When a free-standing (112) film of 6 cation layers cut from anatase (I41/amd) TiO2 (at -2% biaxial strain, bare) is calculated with r2SCAN on r2SCAN+rVV10 geometries (remark: not checked against measurements; these methods wrongly put other TiO2 phases below rutile), the energy relative to the bulk rutile (P42/mnm) phase without strain is 291.5 meV per cation and the energy of the equally strained crystal that it was cut from relative to the bulk rutile (P42/mnm) phase without strain is -17.5 meV per cation.